Simulation summary

ZrSi2-type hafnium disilicide (0 0 1), 7.3 Å thick film; DFT (PBE); work function: 4.4 eV [experimental value: HfSi2 (Cmcm): work function 4.51 eV (298 K)]
Mg2CdPr in Fm-3m; SCAN; calculated band gap: 0.0 eV
1T-hafnium disulphide, atomically thin sheet, N = 3 layers; HSE06@PBE; calculated band gap: 2.0 eV [experimental value: HfS2 (P-3m1): band gap 1.96 eV (n-type)]
Sc3InN4 in Cmmm, neutral vacancy on the scandium sublattice (V(Sc)) (site 1 of 2), supercell of 32 atoms; r2SCAN meta-GGA; calculated widest gap near the Fermi level: 1.293 eV; calculated gap between filled and empty levels: 0.000 eV
Al3InSb2As2 in Cmm2; MACE-MPA-0 (machine-learned potential); volume: 28 Å³ per atom
InAlN2 (1 0 0) in Pna2_1, 5.7 Å thick film; DFT-LDA; electron affinity: 4.3 eV
TiIrO4 (1 0 0) in Cmmm, 9.6 Å thick film; DFT (PBEsol); work function: 6.0 eV
Ba2ZrTaO6 in Fm-3m, neutral vacancy on the barium sublattice (V(Ba)), supercell size: 40 atoms, reference: pure elements; DFT (PBEsol); formation energy: 2.0 eV
Ni3Al4 (0 0 1) in C2/m, 18.6 Å thick film; DFT-LDA; density of states within about 0.2 eV of the Fermi level: 0.389 states/eV per atom
3C-carborundum (1 1 0) in F-43m, hydrogen-terminated film, 15.4 Å thick; r2SCAN meta-GGA; electron affinity: 3.2 eV
Li2IrReO6 in R-3; MACE-MPA-0 (machine-learned potential); shear modulus (Hill average): 73.56 GPa; Young's modulus (Hill average): 190.1 GPa; elastic constant C11: 255.1 GPa; elastic constant C12: 91.84 GPa; elastic constant C13: 118.7 GPa; elastic constant C33: 205.6 GPa
Ni3RuGeSi in Pmn2_1; DFT (PBEsol); energy of mixing from Ni4GeSi and Ru4GeSi in the Pmn21 structure: -19.68 meV/atom
InCu3O2 in R-3m, (0001) surface, 6.5 Å film; WC; electron affinity: 3.7 eV
MgZrRuGa in F-43m; PET-OMAD-S (machine-learned potential); shear modulus (Hill average): 35.17 GPa; Young's modulus (Hill average): 96.45 GPa; elastic constant C11: 146.0 GPa; elastic constant C12: 114.2 GPa; elastic constant C44: 59.40 GPa; Poisson's ratio (Hill average): 0.371
ScInGaN3 (11-20) in P3m1, 4.8 Å thick film; r2SCAN meta-GGA; work function: 4.6 eV
InSb (indium(III) antimonide), (1 1 0) surface, 4.6 Å thick film; DFT (PBEsol); surface energy: 0.4 J/m²